PBEsol run on Ba2RuZnN (P4/mmm), F substituting for N, 1 in 6 finished: ΔE_sub = -1.93 eV
r²SCAN run on Nb₂PtAl₃ (P6₃/mmc), (101̄0) facet, 13.5 Å thick film finished: DOS near EF (about ±0.2 eV) = 0.467 states/eV per atom
LDA run on CoNi2Cu (P4/mmm), (110) surface, 3.5 Å film finished: work function φ = 4.87 eV
OFR2 run on ZrMoSeTe₃ (P3m1), substitutional phosphorus impurity at the tellurium site (site 3 of 3), site fraction 1/12 (remark: doubtful: it includes the strain energy of another functional's geometry) finished: ΔE_sub = 1.03 eV
HSE12 run on MgZnO2 (Pmma), (100) surface, 10.6 Å film finished: conduction band minimum below the vacuum level = 1.92 eV
MACE-MPA-0 (machine-learned potential) run on NiAu₅Cu₆ (Cmmm) finished: atomic volume = 14.5 Å^3/atom
HSE06 run on Rh2MoWO10 (Pmm2) finished: calculated band gap = 0.00 eV
WC run on SrCaNi₃ (P3m1), (112̄0) facet, 4.0 Å thick film (remark: doubtful: it includes the strain energy of another functional's geometry) finished: surface energy per unit area = 1.29 J/m2
TPSS run on AgAl (Pmmn) finished: DOS near EF (about ±0.4 eV) = 0.250 states/eV per atom
r²SCAN run on ordered PdSe₀.₅S₀.₅ (P4₂) finished: atomic volume = 18.7 Å^3/atom
WC run on Pt₃Sn₄ (C2/m) finished: DOS near EF (about ±0.2 eV) = 0.322 states/eV per atom
vdW-DF run on NbMnRuIr (F4̄3m), (110) facet, 8.7 Å thick film finished: DOS near EF (about ±0.2 eV) = 0.770 states/eV per atom, spin polarisation in the vicinity of the Fermi level = 21.78 %, highest spin magnetic moment among all atomic sites = 3.785 Bohr magnetons
HSE06 run on TaMoN (P4/nmm), substitutional rhenium impurity at the tantalum site, site fraction 1/8 finished: DOS near EF (about ±0.4 eV) = 0.263 states/eV per atom
r2SCAN+SOC run on TaWMo (I4mm), (100) facet, 12.7 Å thick film finished: DOS near EF (about ±0.2 eV) = 0.741 states/eV per atom
PET-OMat-S (machine-learned potential) run on ordered Ge₂.₅Si₁.₅C₃ (Cm), substitutional aluminum impurity at the germanium site (site 5 of 5), site fraction 1/20 finished: ΔE_sub = -0.16 eV
PBEsol run on CaPtAl3 (Fmm2) finished: θD from the mean sound velocity = 310.5 K